Computed values

According to DFT-PBEsol, MgLaNS [No. 160] has a static dielectric constant ε0 of 21.9. At the HSE03 level, Li2YAlO4 [No. 121] (at the lattice parameters of Li2LaAlO4) shows a calculated electronic band gap of 5.92 eV.